Crystal & Symmetry & System & Functional & Theoretical E$_{g}$ [eV] \\
\hline
WReS$_{2}$Se$_{2}$ & No. 156 & at 4.5 GPa & rev-vdW-DF2 & 0.00 \\